Computed values

surface reaction Al(CH3)3(ads) + RuF5(ads) → Al(CH3)3F(ads) + RuF4(ads) on Ru(0001); RPBE//rev-vdW-DF2 (remark: a lower path, on which other bonds change too, may exist; the barrier may be far too high, as the top wasn't joined to the reactant; no saddle, as the path falls straight to the products; further bonds break past the saddle); activation energy along the proposed path, from separately adsorbed reactants: 0.70 eV